First-principles data

We ran r2SCAN+rVV10 on CsFeSe2 (C2/c) and found that its density is 4.66 g/cm3, its energy above the convex hull of competing phases is 58 meV per atom and its cohesive energy is 3.69 eV per atom.